Calculated properties

| compound | symmetry | functional | mean atomic volume [A^3/atom] |
|---|---|---|---|
| half-Heusler BiRhZr | - | r2SCAN+rVV10 | 21.7 |
| SrLiGe2 | Pnma, no. 62 | r2SCAN+rVV10 | 22.8 |
| Rb3BN2 | Pnnm, no. 58 | r2SCAN+rVV10 | 21.1 |
| RbKSiS3 | C2/m | r2SCAN+rVV10 | 27.6 |
| K2N3Cl | R-3m, no. 166 | r2SCAN+rVV10 | 23.6 |
| Ti2NaO2N | P-3m1, no. 164 | r2SCAN | 10.1 |
| Pd5MgCa | I-4m2, no. 119 | r2SCAN | 17.2 |
| Ga2KI3Br4 | P1, no. 1 | r2SCAN+rVV10 | 36.4 |